Fe2AsTe3 (space group Pm) was studied in r2SCAN, where its volume per atom equals 20 Å³ per atom.

Within r2SCAN+rVV10, Ba2In2Bi3 (space group C2/m) is found to have a density of states at the Fermi energy of 0.19 per eV per atom.

Pd8Cu2Bi (space group No. 12) was studied in r2SCAN, where its dNN(Pd–Cu) equals 2.59 Å and its dNN(Pd–Bi) equals 2.74 Å.

Mg30NiCrO32 (space group P4/mmm) was studied in HSE06, where its calculated band gap equals 2.4 eV.

C22H28N4O6 (space group No. 2) was studied in r2SCAN+rVV10, where its Bader volume averaged over C sites equals 8.4 Å^3, its Bader volume averaged over H sites equals 5.5 Å^3, its Bader volume averaged over O sites equals 17.8 Å^3 and its Bader volume averaged over N sites equals 14.0 Å^3.

Within r2SCAN+rVV10, RbEuPSe4 (space group No. 11) is found to have a volume per atom of 30 Å³ per atom.

Within r2SCAN, ZrTi2In5 (space group I4/mmm) is found to have a number of 4d electrons per zirconium atom in filled states of 3.3, an occupied Zr 4d band center relative to the Fermi level of -1.95 eV, a number of 3d electrons per titanium atom in filled states of 3.0, an occupied Ti 3d band center relative to the Fermi level of -1.26 eV, a number of 5s electrons per indium atom in filled states of 1.1 and an occupied In 5s band center relative to the Fermi level of -6.07 eV.

AgCuAsO4 (space group No. 82) was studied in r2SCAN, where its bulk modulus divided by modulus of rigidity equals 2.48, its longitudinal wave speed cL equals 4.39 km/s, its vt equals 2.25 km/s, its mean acoustic wave velocity equals 2.52 km/s, its Debye temperature TD equals 315 K and its minimum phonon thermal conductivity equals 0.87 W m⁻¹ K⁻¹.

Within r2SCAN, Mg5Pd10Si16 (space group No. 216) is found to have an ωp of 1.24 eV, a r.m.s. Fermi speed of 2.18 ×10⁵ m/s and an electrical resistivity times electron MFP of 78.9 ×10⁻¹⁶ Ω m².

Rh3AuB (space group No. 166) was studied in r2SCAN, where its abs. cross section per particle volume (small sphere in water, 400–700 nm) equals 18 μm²/μm³ and its abs. cross section per particle volume (small sphere in water, 700–1350 nm) equals 3.2 μm²/μm³.

Within r2SCAN, VCuGe2 (space group P4/nmm) is found to have a ħω_p (intraband, unscreened) of 1.52 eV, a lowest of the three principal unscreened plasma energies of 1.45 eV, a lowest volume plasmon energy Ep of 19.15 eV, an αs (opaque sample) of 45 %, a daylight transmittance of a 10 nm film of 16 % and a width of the hyperbolic region of 0.00 eV.

Sr2NiAuAs2 (space group No. 187) was studied in r2SCAN, where its ħω_p (intraband, unscreened) equals 3.29 eV, its lowest of the three principal unscreened plasma energies equals 0.48 eV, its lowest volume plasmon energy Ep equals 13.07 eV, its αs (opaque sample) equals 59 %, its daylight transmittance of a 10 nm film equals 41 % and its width of the hyperbolic region equals 0.20 eV.

Within r2SCAN + SOC, Lu2Ge2O7 (space group P-1) is found to have a valence-band spin-splitting energy of 0.00 meV, a linear-in-k valence-band spin-splitting parameter of 0.00 eV Å, a CB spin splitting of 0.00 meV and a SOC-induced spin-splitting parameter α (conduction band) of 0.00 eV Å.

Within r2SCAN, Sr3La3Ge4 (space group No. 38) is found to have a formation enthalpy of -0.8 eV per atom.

C34H22N6O14Zn4 (space group No. 2) was studied in r2SCAN+rVV10, where its Bader volume averaged over Zn sites equals 10.3 Å^3, its Bader volume averaged over C sites equals 9.4 Å^3, its Bader volume averaged over O sites equals 16.0 Å^3, its Bader volume averaged over N sites equals 11.5 Å^3 and its Bader volume averaged over H sites equals 5.3 Å^3.

Within r2SCAN+rVV10, Ba4PdPt (space group No. 15) is found to have a total magnetic moment per atom of 0.1 μB/atom.